Calculated properties

- second TS of Si-N bond scission by H2SO4 in aqueous solution (Si(NHSiH3)2F-NHSiH3 cluster model of silicon nitride), 3 further explicit waters, etchant at 1 mol/L, its parts already together, associative path; at this point: Si-N breaks: ωB97M-V/SMD//B3LYP-D4 Si-N Wiberg bond order (bond to the leaving group) 0.08, intrinsic atomic orbital charge on the central Si 1.87 e, intrinsic atomic orbital charge on the leaving N -1.01 e
- fifth intermediate in the aqueous cleavage of the Si-N bond of Si(NH2)(OH)2-NH2 (a cluster model of silicon nitride) by OH⁻, 3 further explicit waters, etchant at 1 mol/L, associative path; at this point: adduct: ωB97M-V/SMD//B3LYP-D4 Si-N Wiberg bond order (bond to the leaving group) 0.33, intrinsic atomic orbital charge on the central Si 1.77 e, intrinsic atomic orbital charge on the leaving N -0.77 e
- second intermediate in the aqueous cleavage of the Si-N bond of Si(NH2)2(OH)-N(SiH3)2 (a cluster model of silicon nitride) by acid hydrolysis with H3O⁺, 3 further explicit waters, etchant at 1 mol/L, associative path; at this point: adduct: ωB97M-V/SMD//B3LYP-D4 Si-N Wiberg bond order (bond to the leaving group) 0.67, intrinsic atomic orbital charge on the central Si 1.79 e, intrinsic atomic orbital charge on the leaving N -1.35 e
- the sixth transition state in the aqueous cleavage of the Si-N bond of Si(NH2)3-N(SiH3)2 (a cluster model of silicon nitride) by HF with HCl, 3 further explicit waters, etchant at 1 mol/L, its parts already together, associative path; at this point: Si-N breaks: ωB97M-V/SMD//B3LYP-D4 Si-N Wiberg bond order (bond to the leaving group) 0.21, intrinsic atomic orbital charge on the central Si 1.79 e, intrinsic atomic orbital charge on the leaving N -1.14 e
- third transition state in the aqueous cleavage of the Si-N bond of Si(NH2)3-NHSiH3 (a cluster model of silicon nitride) by water, 3 further explicit waters, in pure water, associative path; at this point: H transfer: ωB97M-V/SMD//B3LYP-D4 Si-N Wiberg bond order (bond to the leaving group) 0.37, intrinsic atomic orbital charge on the central Si 1.71 e, intrinsic atomic orbital charge on the leaving N -0.94 e
- second intermediate in the aqueous cleavage of the Si-N bond of Si(NHSiH3)(NH2)2-NHSiH3 (a cluster model of silicon nitride) by F⁻, 3 further explicit waters, etchant at 1 mol/L, associative path; at this point: adduct: ωB97M-V/SMD//B3LYP-D4 Si-N Wiberg bond order (bond to the leaving group) 0.40, intrinsic atomic orbital charge on the central Si 1.75 e, intrinsic atomic orbital charge on the leaving N -0.96 e, Si-F Wiberg bond order (new bond) 0.46
- intermediate in the aqueous cleavage of the Si-N bond of Si(NH2)3-N(CH3)2 (a cluster model of SiCN) by HF with H3O⁺, 3 further explicit waters, etchant at 1 mol/L, its parts already together, associative path; at this point: adduct: ωB97M-V/SMD//B3LYP-D4 Si-N Wiberg bond order (bond to the leaving group) 0.43, intrinsic atomic orbital charge on the central Si 1.78 e, intrinsic atomic orbital charge on the leaving N -0.47 e, Si-F Wiberg bond order (new bond) 0.58
- second transition state in the aqueous cleavage of the Si-N bond of Si(NHSiH3)2F-NHSiH3 (a cluster model of silicon nitride) by NH2OH (by its O), 3 further explicit waters, etchant at 1 mol/L, associative path; at this point: H transfer: ωB97M-V/SMD//B3LYP-D4 Si-N Wiberg bond order (bond to the leaving group) 0.78, intrinsic atomic orbital charge on the central Si 1.78 e, intrinsic atomic orbital charge on the leaving N -1.17 e
- second reaction intermediate for Si–N bond cleavage by HF in the silicon nitride cluster model Si(NH2)2F-NHSiH3 in aqueous solution, 3 further explicit waters, etchant at 1 mol/L, associative path; at this point: adduct: ωB97M-V/SMD//B3LYP-D4 Si-N Wiberg bond order (bond to the leaving group) 0.66, intrinsic atomic orbital charge on the central Si 1.83 e, intrinsic atomic orbital charge on the leaving N -1.20 e, Si-O Wiberg bond order (new bond) 0.34
- the first transition state in the aqueous cleavage of the Si-N bond of SiH2(NH2)-NHSiH3 (a cluster model of hydrogen-rich nitride or polysilazane) by HF, 3 further explicit waters, etchant at 1 mol/L, associative path; at this point: Si-F forms: ωB97M-V/SMD//B3LYP-D4 Si-N Wiberg bond order (bond to the leaving group) 0.89, intrinsic atomic orbital charge on the central Si 1.26 e, intrinsic atomic orbital charge on the leaving N -1.17 e, Si-F Wiberg bond order (forming bond) 0.06
- second intermediate in the aqueous cleavage of the Si-N bond of Si(NH2)F2-NH2 (a cluster model of silicon nitride) by HF with H3O⁺, 3 further explicit waters, etchant at 1 mol/L, its parts already together, associative path; at this point: adduct: ωB97M-V/SMD//B3LYP-D4 Si-N Wiberg bond order (bond to the leaving group) 0.45, intrinsic atomic orbital charge on the central Si 1.97 e, intrinsic atomic orbital charge on the leaving N -0.78 e
- second intermediate in the aqueous cleavage of the Si-N bond of Si(NH2)2F-NHSiH3 (a cluster model of silicon nitride) by NH2OH (by its O), 3 further explicit waters, etchant at 1 mol/L, associative path; at this point: adduct: ωB97M-V/SMD//B3LYP-D4 Si-N Wiberg bond order (bond to the leaving group) 0.69, intrinsic atomic orbital charge on the central Si 1.79 e, intrinsic atomic orbital charge on the leaving N -1.17 e, Si-O Wiberg bond order (new bond) 0.52
- intermediate minimum on the reaction profile for Si–N scission by the F⁻ anion in the water-solvated SiCN model cluster Si(OH)3-N(CH3)2, 3 further explicit waters, etchant at 1 mol/L, associative path; at this point: adduct: ωB97M-V/SMD//B3LYP-D4 Si-N Wiberg bond order (bond to the leaving group) 0.34, intrinsic atomic orbital charge on the central Si 1.85 e, intrinsic atomic orbital charge on the leaving N -0.47 e, Si-F Wiberg bond order (new bond) 0.48
- second transition state for cleavage of the Si-N bond in the silicon nitride cluster model Si(OH)3-NHSiH3 by aqueous NH2O⁻, 3 further explicit waters, etchant at 1 mol/L, associative path; at this point: H transfer: ωB97M-V/SMD//B3LYP-D4 Si-N Wiberg bond order (bond to the leaving group) 0.48, intrinsic atomic orbital charge on the central Si 1.83 e, intrinsic atomic orbital charge on the leaving N -1.05 e
- third intermediate in the aqueous cleavage of the Si-N bond of Si(NHSiH3)(OH)2-NHSiH3 (a cluster model of silicon nitride) by acid hydrolysis with H3O⁺, 3 further explicit waters, etchant at 1 mol/L, associative path; at this point: adduct: ωB97M-V/SMD//B3LYP-D4 Si-N Wiberg bond order (bond to the leaving group) 0.44, intrinsic atomic orbital charge on the central Si 1.83 e, intrinsic atomic orbital charge on the leaving N -0.93 e
- second TS of H3PO4-promoted hydrolytic Si–N bond scission in aqueous Si(NH2)3-NHSiH3 (a molecular model of silicon nitride), 3 further explicit waters, etchant at 1 mol/L, associative path; at this point: H transfer: ωB97M-V/SMD//B3LYP-D4 Si-N Wiberg bond order (bond to the leaving group) 0.76, intrinsic atomic orbital charge on the central Si 1.72 e, intrinsic atomic orbital charge on the leaving N -1.18 e
- second intermediate in the aqueous cleavage of the Si-N bond of Si(NHSiH3)2F-NHSiH3 (a cluster model of silicon nitride) by water (helped by ethylenediamine), 3 further explicit waters, etchant at 1 mol/L, associative path; at this point: adduct: ωB97M-V/SMD//B3LYP-D4 Si-N Wiberg bond order (bond to the leaving group) 0.73, intrinsic atomic orbital charge on the central Si 1.76 e, intrinsic atomic orbital charge on the leaving N -1.17 e, Si-O Wiberg bond order (new bond) 0.54
- third transition state in the aqueous cleavage of the Si-N bond of Si(OH)3-NH2 (a cluster model of silicon nitride) by F⁻, 1 further explicit water, etchant at 1 mol/L, associative path; at this point: H transfer: ωB97M-V/SMD//B3LYP-D4 Si-N Wiberg bond order (bond to the leaving group) 0.39, intrinsic atomic orbital charge on the central Si 1.88 e, intrinsic atomic orbital charge on the leaving N -0.78 e
- the first intermediate in the aqueous cleavage of the Si-N bond of SiF3-N(SiH3)2 (a cluster model of silicon nitride) by OH⁻, 3 further explicit waters, etchant at 1 mol/L, associative path; at this point: adduct: ωB97M-V/SMD//B3LYP-D4 Si-N Wiberg bond order (bond to the leaving group) 0.70, intrinsic atomic orbital charge on the central Si 1.95 e, intrinsic atomic orbital charge on the leaving N -1.33 e, Si-O Wiberg bond order (new bond) 0.70
- fifth transition state in the aqueous cleavage of the Si-N bond of Si(NH2)2(OH)-N(SiH3)2 (a cluster model of silicon nitride) by HF with H3O⁺, 3 further explicit waters, etchant at 1 mol/L, its parts already together, associative path; at this point: 2 H transfers: ωB97M-V/SMD//B3LYP-D4 Si-N Wiberg bond order (bond to the leaving group) 0.54, intrinsic atomic orbital charge on the central Si 1.78 e, intrinsic atomic orbital charge on the leaving N -1.26 e
- first intermediate in the aqueous cleavage of the Si-N bond of SiF3-N(SiH3)2 (a cluster model of silicon nitride) by water (helped by ethylenediamine), 3 further explicit waters, etchant at 1 mol/L, associative path; at this point: adduct: ωB97M-V/SMD//B3LYP-D4 Si-N Wiberg bond order (bond to the leaving group) 0.74, intrinsic atomic orbital charge on the central Si 1.98 e, intrinsic atomic orbital charge on the leaving N -1.34 e, Si-O Wiberg bond order (new bond) 0.45
- the second transition state in the aqueous cleavage of the Si-N bond of Si(OH)3-NHCH3 (a cluster model of SiCN) by F⁻, 3 further explicit waters, etchant at 1 mol/L, associative path; at this point: H transfer: ωB97M-V/SMD//B3LYP-D4 Si-N Wiberg bond order (bond to the leaving group) 0.55, intrinsic atomic orbital charge on the central Si 1.87 e, intrinsic atomic orbital charge on the leaving N -0.76 e
- the fourth intermediate in the aqueous cleavage of the Si-N bond of Si(NH2)2F-NHSiH3 (a cluster model of silicon nitride) by acid hydrolysis with H3O⁺, 2 further explicit waters, etchant at 1 mol/L, associative path; at this point: adduct: ωB97M-V/SMD//B3LYP-D4 Si-N Wiberg bond order (bond to the leaving group) 0.44, intrinsic atomic orbital charge on the central Si 1.82 e, intrinsic atomic orbital charge on the leaving N -0.93 e
- the fourth transition state in the aqueous cleavage of the Si-N bond of Si(NH2)2F-NHSiH3 (a cluster model of silicon nitride) by water (helped by NH3), 3 further explicit waters, etchant at 1 mol/L, associative path; at this point: H transfer: ωB97M-V/SMD//B3LYP-D4 Si-N Wiberg bond order (bond to the leaving group) 0.55, intrinsic atomic orbital charge on the central Si 1.78 e, intrinsic atomic orbital charge on the leaving N -1.03 e
- intermediate in the aqueous cleavage of the Si-N bond of Si(OH)-NH at a corner of the cage Si4(NH)6, whose other corners bear H (a cluster model of silicon nitride) by OH⁻, 3 further explicit waters, etchant at 1 mol/L, associative path; at this point: adduct: ωB97M-V/SMD//B3LYP-D4 Si-N Wiberg bond order (bond to the leaving group) 0.66, intrinsic atomic orbital charge on the central Si 1.72 e, intrinsic atomic orbital charge on the leaving N -1.17 e
- the third intermediate in the aqueous cleavage of the Si-N bond of Si(NH2)3-N(CH3)SiH3 (a cluster model of SiCN) by water, 3 further explicit waters, in pure water, associative path; at this point: adduct: ωB97M-V/SMD//B3LYP-D4 Si-N Wiberg bond order (bond to the leaving group) 0.43, intrinsic atomic orbital charge on the central Si 1.69 e, intrinsic atomic orbital charge on the leaving N -0.78 e, Si-O Wiberg bond order (new bond) 0.53
- the second intermediate in the aqueous cleavage of the Si-N bond of Si(CH3)2(NH2)-NHSiH3 (a cluster model of SiCN) by H3PO4, 3 further explicit waters, etchant at 1 mol/L, associative path; at this point: adduct: ωB97M-V/SMD//B3LYP-D4 Si-N Wiberg bond order (bond to the leaving group) 0.38, intrinsic atomic orbital charge on the central Si 1.59 e, intrinsic atomic orbital charge on the leaving N -0.94 e, Si-O Wiberg bond order (new bond) 0.66
- third transition state in the aqueous cleavage of the Si-N bond of Si(NH2)2F-NHSiH3 (a cluster model of silicon nitride) by H3PO4 with H3O⁺, 3 further explicit waters, etchant at 1 mol/L, its parts already together, associative path; at this point: Si-O forms: ωB97M-V/SMD//B3LYP-D4 Si-N Wiberg bond order (bond to the leaving group) 0.84, intrinsic atomic orbital charge on the central Si 1.84 e, intrinsic atomic orbital charge on the leaving N -1.16 e, Si-O Wiberg bond order (forming bond) 0.06
- third transition state in the aqueous cleavage of the Si-N bond of Si(NH2)F2-NHSiH3 (a cluster model of silicon nitride) by acid hydrolysis with H3O⁺, 3 further explicit waters, etchant at 1 mol/L, associative path; at this point: 2 H transfers: ωB97M-V/SMD//B3LYP-D4 Si-N Wiberg bond order (bond to the leaving group) 0.64, intrinsic atomic orbital charge on the central Si 1.94 e, intrinsic atomic orbital charge on the leaving N -1.08 e
- fourth intermediate in the aqueous cleavage of the Si-N bond of Si(NHSiH3)2(NH2)-NH2 (a cluster model of silicon nitride) by water (helped by H3PO4), 3 further explicit waters, etchant at 1 mol/L, associative path; at this point: adduct: ωB97M-V/SMD//B3LYP-D4 Si-N Wiberg bond order (bond to the leaving group) 0.46, intrinsic atomic orbital charge on the central Si 1.69 e, intrinsic atomic orbital charge on the leaving N -0.75 e
- TS1 for Si–N cleavage by H3PO4 in the SiCN cluster model Si(NH2)3-N(CH3)SiH3 in aqueous solution, 3 further explicit waters, etchant at 1 mol/L, associative path; at this point: Si-O forms and H transfer: ωB97M-V/SMD//B3LYP-D4 Si-N Wiberg bond order (bond to the leaving group) 0.81, intrinsic atomic orbital charge on the central Si 1.74 e, intrinsic atomic orbital charge on the leaving N -1.02 e, Si-O Wiberg bond order (forming bond) 0.14
- the second intermediate in the aqueous cleavage of the Si-N bond of Si(NH2)3-NHSiH3 (a cluster model of silicon nitride) by NH3, 3 further explicit waters, etchant at 1 mol/L, associative path; at this point: adduct: ωB97M-V/SMD//B3LYP-D4 Si-N Wiberg bond order (bond to the leaving group) 0.48, intrinsic atomic orbital charge on the central Si 1.67 e, intrinsic atomic orbital charge on the leaving N -0.99 e